DFT results

formula & symmetry & system & measured & theory & computed electronic band gap [eV] \\
\hline
silicon carbide & #38 & +2% biaxial strain in the (001) plane & unstrained SiC (6H, P63mc): band gap = 3.03 eV (0 K, indirect) & PBEsol & 0.2 \\